DFT results

Compound & Space group & Functional & Result \\
\hline
AgSn₅Sb₄ & I4/mmm, tetragonal & r2SCAN+rVV10 & elastic constant (C11) 94.2 GPa; elastic constant (C12) 60.5 GPa; elastic constant (C13) 21.9 GPa; elastic constant (C33) 133 GPa; elastic constant (C44) 5.9 GPa; elastic constant (C66) 59.4 GPa \\
Sc₃RhGa₂ & P4/mmm, tetragonal & r²SCAN & elastic constant (C11) 126 GPa; elastic constant (C12) 96.6 GPa; elastic constant (C13) 86.5 GPa; elastic constant (C33) 121 GPa; elastic constant (C44) 65.4 GPa; elastic constant (C66) 69.4 GPa \\
LaNiAg & Cmcm & r²SCAN & elastic constant (C44) 21.1 GPa; elastic constant (C55) 28.9 GPa; elastic constant (C66) 20.3 GPa \\
Y₂PdCuGa₄ & Amm2, orthorhombic & r²SCAN & elastic constant (C44) 48.7 GPa; elastic constant (C55) 63.6 GPa; elastic constant (C66) 86.2 GPa \\
LaScGa2 & P4/mmm & r²SCAN & elastic constant (C11) 87.9 GPa; elastic constant (C12) 62.5 GPa; elastic constant (C13) 50.1 GPa; elastic constant (C33) 119 GPa; elastic constant (C44) 53.6 GPa; elastic constant (C66) 59.7 GPa \\
Zr₂TiNi₃PdAs₄ & Pm, monoclinic & r²SCAN & elastic constant (C46) -0.4 GPa \\
Sc₆Co₂Rh & Immm, orthorhombic & r²SCAN & elastic constant (C44) 31.7 GPa; elastic constant (C55) 31.2 GPa; elastic constant (C66) 34.5 GPa \\
LaRh2P & Cmmm & r²SCAN & elastic constant (C44) 48.7 GPa; elastic constant (C55) 80.5 GPa; elastic constant (C66) 59.7 GPa \\
AgCu₂SiF₈ & P1̄, triclinic & r²SCAN & elastic constant (C24) 15.7 GPa; elastic constant (C25) 2.8 GPa; elastic constant (C26) -2.0 GPa; elastic constant (C34) 13.8 GPa; elastic constant (C35) -3.8 GPa; elastic constant (C36) -7.3 GPa \\
GdIrSi & Pnma, orthorhombic & r²SCAN & elastic constant (C44) 98.7 GPa; elastic constant (C55) 80.3 GPa; elastic constant (C66) 87.9 GPa \\
FeAlO3 & R-3 & r2SCAN+U & elastic constant (C15) 15.4 GPa \\
InO₂H & Pnnm, orthorhombic & r²SCAN & elastic constant (C44) 57.8 GPa; elastic constant (C55) 64.1 GPa; elastic constant (C66) 109 GPa \\
ScFeIr & Imma, orthorhombic & r²SCAN & elastic constant (C44) 96.9 GPa; elastic constant (C55) 91.2 GPa; elastic constant (C66) 60.7 GPa \\
GeSi₂As₃ & C2/m, monoclinic & r2SCAN+rVV10 & elastic constant (C11) 37.6 GPa; elastic constant (C12) 24.8 GPa; elastic constant (C13) 18.8 GPa; elastic constant (C22) 147 GPa; elastic constant (C23) 12.8 GPa; elastic constant (C33) 96.8 GPa \\
La₄Ir₂Te & R3̄m, rhombohedral & r2SCAN+rVV10 & elastic constant (C11) 93.3 GPa; elastic constant (C12) 34.4 GPa; elastic constant (C13) 27.1 GPa; elastic constant (C33) 49.0 GPa; elastic constant (C44) 18.9 GPa; elastic constant (C14) 8.6 GPa \\
Ba₂MnP₂ & Ibam, orthorhombic & r2SCAN+rVV10 & elastic constant (C11) 72.6 GPa; elastic constant (C12) 34.3 GPa; elastic constant (C13) 28.5 GPa; elastic constant (C22) 84.0 GPa; elastic constant (C23) 18.9 GPa; elastic constant (C33) 88.5 GPa \\